First-principles data

the product complex of the gas-phase protolysis NbCp(CO)4 + HCl → NbCl(CO)4 + CpH, singlet by PBE0-D3(BJ)//ωB97X-D3(BJ) (remark: not checked against measurements) -> enthalpy relative to the separated reactants at 298 K 80.3 kJ mol⁻¹
ordered Hf0.5Zr0.5O2 (Pc), N at the O position adjacent to La at the Zr position, polar orthorhombic phase, Hf and Zr in alternate (001) planes, charge 0, on the O site with 2 Zr at 2.04 to 2.16 Å and 1 Hf at 2.13 Å, atom: Hf with 6 O at 2.00 to 2.25 Å and 1 N at 2.14 Å, 2.1 Å from the defect by r2SCAN ΔSCF (remark: such values missed their lab check, which had only other elements; the frozen core may make Hf's shifts 10 to 20% too large) -> Hf 4f XPS chemical shift relative to the defect-free host -0.25 eV, initial-state contribution to the Hf 4f core-level shift relative to the perfect crystal -0.18 eV, ΔEB(Hf 4f) due to final-state effects (vs. the pristine host) -0.07 eV
3C-SiC (F-43m), Pt on Si's site, net spin 0 μB at charge +2 and 1 μB at charge +1 by HSE06 + one-dimensional multiphonon theory (remark: the same atoms are lower as another defect; the carrier changes its orbital on the way; from an extrapolated curve; other routes probably dominate; such values missed their lab check badly, and real capture can be far faster) -> direct multiphonon electron capture cross-section at 300 K, charge state +2 3.2e-20 cm², direct multiphonon electron capture cross-section at 150 K, charge state +2 2.9e-20 cm², direct multiphonon electron capture cross-section at 450 K, charge state +2 7.2e-20 cm², electron capture coefficient Cn at 300 K by direct multiphonon capture, initial charge state +2 6.7e-13 cm³/s, activation energy of the electron capture cross-section near 300 K, charge state +2 0.03 eV
amorphous In-Zn mixed oxide with a molar In-to-Zn ratio of 1:1, metal with a share of the trapped electrons at interstitial H (charge -1; with two electrons trapped on metals) by r2SCAN ΔSCF (remark: not checked against measurements; a learned potential made the glass; most sites may ionize in a larger cell; some sites aren't minima in HSE06; most sites include a lasting rearrangement of the glass; most sites are probably less stable than at charge +1) -> 1σ width of the In 3d core-level shift (CLS) distribution for the 38 sites where that species is In 0.27 eV
Si3N4/GaN (polar faces), N vacancy (charge -1; 3.3 Å into the GaN from the interface at the N face (000-1) of GaN; nearest its centre are Ga at 1.7 Å, Ga at 1.8 Å and Ga at 1.9 Å) in a stack by PBEsol on HSE06 geometries (remark: atoms' shifts narrowly missed their lab check; one small model of the interface) -> defect-induced N 1s BE shift in the initial-state approximation (one atom, 3.4 Å from the defect center) -0.49 eV, defect-induced Ga 2p BE shift in the initial-state approximation (one atom, 3.6 Å from the defect center) -0.28 eV
reaction Ni(tmeda)Cl2* → NiCl2* + tmeda* on Al/Ni-terminated NiAl(110) precovered with 5.5 C2H5 per nm², 1.64 nm² cell, tmeda: tetramethylethylenediamine by RPBE//rev-vdW-DF2 (remark: the layer has a lower arrangement that the search missed; the search may have missed a lower arrangement of the layer; the clean surface's value is doubtful; DFT didn't follow the whole path; may be bound too weakly, as this method favours another spin; it binds differently on the clean surface) -> difference in gas-referenced transition-state energy between the covered and clean surfaces (covered − clean) 1.57 eV
amorphous In-Ga mixed oxide with a molar In-to-Ga ratio of 1:1, Ga atom (bonded to 5 O at 1.85 to 2.25 Å), pristine, quenched model 5 by HSE06 on r2SCAN geometries (remark: such values missed their lab check; a learned potential made the glass) -> ⁷¹Ga quadrupole coupling constant (C_Q) -12.6 MHz
alpha-quartz SiO2 (P3221), P on Si's site next to Zr on Si's site, charge 0, spin 1/2, about C1 symmetry, nucleus: O with 1 Si at 1.63 Å and 1 P at 1.64 Å, 1.64 Å from the atom with the most spin by r2SCAN on HSE06 geometries (remark: this charge is never the stable one; in a test radical the isotropic part was over 25% off the all-electron value) -> ¹⁷O isotropic hyperfine coupling constant -170 MHz, axial component of the ¹⁷O hyperfine tensor, (A∥ − A_iso)/2 -22.4 MHz
6-atom Al cluster on bare C54 TiSi2, (001) face, not reacted with the substrate by RPBE (remark: the same calculation in r2SCAN+rVV10 missed its lab check; a larger cell may hold a lower, longer shape; the thin slab distorts; the surface is metastable, as it has a lower form) -> E_upright/heaped − E_flat 0.16 eV
gas-phase ion-pair formation e⁻ + Y(NH2)(NMe2)2 → Y(NMe2)2⁺ + NH2⁻ + e⁻ by r2SCAN-D4//ωB97X-D3(BJ) (remark: not checked against measurements) -> thermochemical onset at 0 K 8.53 eV
zb-Al0.67Sc0.33N:Zn,Si with Zn on 8.33% and Si on 8.33% of cation sites, σ = 0, single SQS configuration, Al24Sc16Si4Zn4N48 by r²SCAN (remark: not checked against measurements) -> energy relative to the wurtzite-type (B4) structure 72.2 meV per formula unit
hydroxylated hexagonal La2O3(0001), with 10.0 OH per nm², O atom (in C6H17HfN2O; bonded to H and Hf, and to La of the surface; accepting an H bond from O) of the adsorbed product of the step O-Hf(NEtMe)3* + H2O → O-Hf(NEtMe)2(OH)* + HNEtMe (earlier: Hf(NEtMe)4 binds at O-H and loses NEtMe as HNEtMe), coverage 0.83 per nm² by PBEsol ΔSCF on r2SCAN+rVV10 geometries (remark: not checked against measurements; one of several forms of this termination; the surface is metastable, as it has a lower form; the product may have lower forms; a little less sure, as it converged slowly) -> O 1s BE shift from O with 2 bonded H neighbors in H2O vapor -5.02 eV
single Cu adatom on the W(110) surface alloy with 25 at.% Zn in the outermost layer by transition-state theory on r2SCAN+rVV10 (remark: not checked against measurements; the added element's arrangement is assumed; the prefactor is assumed, and may be tenfold off) -> rate constant kex(25 °C) per path for exchange with a surface atom 15 s⁻¹, rate constant kex(100 °C) per path for exchange with a surface atom 4100 s⁻¹, rate constant kex(250 °C) per path for exchange with a surface atom 2.6e+06 s⁻¹, rate constant kex(400 °C) per path for exchange with a surface atom 1e+08 s⁻¹
Si4O5N2 with an amorphous structure, reaction Si-N + HCl → Si-Cl + H-N of one molecule with one Si-N bond, at the transition state, for one typical 1.73 Å Si–N bond, with the attacked Si bonded to 2 O and 2 N and the leaving N to 3 Si at 107° and 129° to the bond by r2SCAN+rVV10 (remark: a learned potential made the glass; the attacked bond doesn't fully break) -> QTAIM charge of the attacked Si center 3.17 e, Bader charge q(N) of the leaving atom -2.14 e, Bader charge on the Cl atom of the molecule -0.66 e, Bader charge q(H) of the transferred atom 0.47 e
(2×2)-O/Ru(0001) (0.25 ML, hcp hollow), F atom (bonded to C) of intact adsorbed CH2F2, adsorbed at an areal density of 0.99/nm² by RPBE ΔSCF on r2SCAN+rVV10 geometries (remark: its lab check passed, but had no case like this) -> F 1s binding energy (referenced to the Fermi level, calibrated to one measured line) 687.56 eV
amorphous In-Zn mixed oxide with a molar In-to-Zn ratio of 5:1, In atom (bonded to 6 O; 2.57 Å from the defect) at interstitial H (charge +1; as a hydroxyl; nearest metals Zn at 2.5 Å, In at 2.6 Å, In at 2.6 Å, In at 3.0 Å and Zn at 3.2 Å) by HSE06 on r2SCAN geometries (remark: such values missed their lab check, which had only other elements; a learned potential made the glass) -> quadrupole coupling constant C_Q of ¹¹⁵In 242 MHz